AlGaN2 in P3m1, No. 156, +1.2% strain applied along the [11-20] axis by DFT-PBEsol → volume 11 Å³/atom